First-principles data

crystal, space group, case, theory, result, experiment
Ta2Pb2CS2, R-3m, -, r2SCAN, "root-mean-square Fermi speed ⟨v_F²⟩^(1/2) 8.03 10⁵ m/s; plasma frequency along the a axis 5.77 eV; ω_p,b 5.77 eV; intraband plasma frequency for c-axis polarisation 1.69 eV; mean in-plane plasma energy ħω_p from r²SCAN 5.77 eV", -
LiZrSe2 (0001) surface, P-3m1, -, r2SCAN, γ_surf 0.53 J/m2, -
WO3, R-3c, -, r2SCAN, density ρ 7.37 g/cm^3; energy relative to competing phases 40 meV per atom; atomisation energy per atom 6.40 eV/atom, "WO3 (P21/c): density 7.16 g/cm³, cohesive energy 6.3217 eV per atom (enthalpy of atomisation at 298.15 K)"
AgI, Fm-3m, -, optB86b-vdW, E_f -0.16 eV/atom, "AgI (hexagonal, P63mc): formation enthalpy -62 kJ/mol (298 K)"
PbMnGeO5, Pbam, -, r2SCAN+U, bulk elastic modulus 156 GPa, -
MgCo2O4, Fd-3m, "temperature: 300, grain: 2000", r2SCAN, "lattice thermal conductivity along the most conductive direction at 300 K (BTE, r2SCAN) 64.19 W m-1 K-1; average lattice thermal conductivity κ_L at 300 K without isotope scattering (Boltzmann transport equation, r2SCAN) 64.95 W m-1 K-1; r2SCAN BTE 4ph share of heat-carrying phonon scattering at T = 300 K 2.1 %; phonon mean free path at 50% cumulative lattice thermal conductivity at 300 K (BTE, r2SCAN) 195.5 nm; r2SCAN-BTE κ_l ∥ a at 300 K 64.19 W m-1 K-1; κ_L along b at 300 K (r2SCAN, phonon BTE) 64.19 W m-1 K-1", -
Rb2PtSe2, Immm, (130) surface, r2SCAN+rVV10, γ_surf 0.52 J/m2, -
Bi4Ti4O13Se, I-4, -, r2SCAN+rVV10, density ρ 7.00 g/cm^3; atomisation energy per atom 5.39 eV/atom, -
CsVSe2, P-1, -, r2SCAN, average volume per atom 34.7 Å^3/atom, -
WSi2As4, P-6m2, -, r2SCAN, E_f -0.08 eV/atom, -
B2P2O7F2, P-1, -, HSE06, calculated band-gap energy 9.25 eV, -
BaCO3, R3m, -, HSE06, electronic contribution to the dielectric constant 2.65; frequency of the softest optical mode at the Brillouin-zone center 138 1/cm; highest optical phonon frequency for q → 0 including the nonanalytic term 1574 1/cm, -
RbPbNb3MoO12, Cm, -, r2SCAN, calculated band-gap energy 2.15 eV, -
In2Se2S, P61, -, r2SCAN+rVV10, average volume per atom 27.7 Å^3/atom, -
KNaSb2Se4 (0 0 1) surface, P1, -, r2SCAN+rVV10, γ_surf 0.23 J/m2, -
SrMn2O3, P-3m1, -, "r2SCAN+U, at 300 K with vibrations", "finite-temperature volume V at 300 K (r²SCAN+U, vibrations included) 12.98 Å^3/atom", -